Computed values

Task: estimate the r²SCAN-D4//ωB97X-D3(BJ) result for the gas-phase dissociative electron attachment e⁻ + AlMe2(NHtBu) → AlMe2 + NHtBu⁻ (remark: not checked against measurements).
Answer: thermochemical threshold energy at 0 K 3.46 eV

Task: estimate the B2GP-PLYP-D3(BJ)//ωB97X-D3(BJ) result for the gas-phase ion-pair formation e⁻ + AlMe(SiH3) → AlMe⁺ + SiH3⁻ + e⁻ (remark: not checked against measurements).
Answer: thermochemical threshold energy at 0 K 7.89 eV

Task: estimate the ωB97M-V//ωB97X-D3(BJ) result for the gas-phase ion-pair formation e⁻ + SiMe(NMe2)3 → Si(NMe2)3⁺ + CH3⁻ + e⁻ (remark: not checked against measurements).
Answer: thermochemical threshold energy at 0 K 8.77 eV

Task: estimate the CCSD(T)//ωB97X-D3(BJ) result for the LaBr<sub>2</sub>⁺ + NH<sub>2</sub>⁻ channel in the electron-impact ion-pair dissociation of gas-phase LaBr<sub>2</sub>(NH<sub>2</sub>) (remark: not checked against measurements).
Answer: thermochemical threshold energy at 0 K 9.51 eV

Task: estimate the r²SCAN-D4//ωB97X-D3(BJ) result for the gas-phase dissociative ionization e⁻ + Rh(hfac)(C2H4) → Rh(C2H4) + hfac⁺ (rearranged) + 2 e⁻ (hfac: hexafluoroacetylacetonato) (remark: not checked against measurements).
Answer: thermochemical threshold energy at 0 K 14.03 eV

Task: estimate the r²SCAN-D4//ωB97X-D3(BJ) result for the gas-phase dissociative ionization e⁻ + MeN=CH2 → H2CN + CH3⁺ + 2 e⁻ (parent molecule: N-methylmethanimine).
Answer: thermochemical threshold energy at 0 K 12.90 eV

Q: What does PBE0-D3(BJ)//ωB97X-D3(BJ) give for the reaction ZnFBr(g) + e⁻ → ZnF(g) + Br⁻(g) (remark: not checked against measurements)?
A: The thermochemical threshold energy at 0 K is 0.54 eV.

Q: What does r²SCAN-D4//ωB97X-D3(BJ) give for the gas-phase dissociative ionization e⁻ + Mg(OH)(OEt) → Mg(OEt)⁺ + OH + 2 e⁻ (remark: not checked against measurements)?
A: The thermochemical threshold energy at 0 K is 11.77 eV.

Task: estimate the r²SCAN-D4//ωB97X-D3(BJ) result for the gas-phase dissociative electron attachment e⁻ + GaCl2(NHtBu) → GaCl2⁻ + NHtBu (remark: not checked against measurements).
Answer: thermochemical threshold energy at 0 K 0.27 eV

Task: estimate the PBE0-D3(BJ)//ωB97X-D3(BJ) result for the gas-phase dissociative ionization e⁻ + SnH2(NH2)2 → SnH(NH2)2⁺ + H + 2 e⁻ (remark: not checked against measurements).
Answer: thermochemical threshold energy at 0 K 9.54 eV

Q: What does PBE0-D3(BJ)//ωB97X-D3(BJ) give for e + HfCl<sub>3</sub>(NCO) → Cl + HfCl<sub>2</sub>(NCO)+ + 2e (dissociative ionization, gas phase) (remark: not checked against measurements)?
A: The thermochemical threshold energy at 0 K is 12.76 eV.

Task: estimate the CCSD(T)//ωB97X-D3(BJ) result for the gas-phase dissociative ionization e⁻ + GeMe2(NH2) → GeMe2⁺ + NH2 + 2 e⁻ (remark: not checked against measurements).
Answer: thermochemical threshold energy at 0 K 10.48 eV